[PET-OMAD-S (machine-learned potential)] copper hafnium zirconium arsenide (Cu6Hf2ZrAs6) (P-31m): bulk modulus B = 119 GPa
[r²SCAN] Ba3As2Bi (P-62m): bulk modulus B = 33 GPa
[SevenNet-0 (machine-learned potential)] Ca3Zn9In2Ga intermetallic (Fmm2): bulk modulus B = 50 GPa
[PET-MAD-S 1.6 (machine-learned potential)] InGa4AlAs5N (P3): bulk modulus B = 74 GPa